Compound	Space group	Functional	Density [g/cm³]	Energy above competing phases [meV/atom]	Cohesive energy [eV/atom]	States at Fermi level [per eV per atom]
PtNi<sub>4</sub>Co<sub>3</sub>	No. 47	r2SCAN	11.08	33	4.84	0.78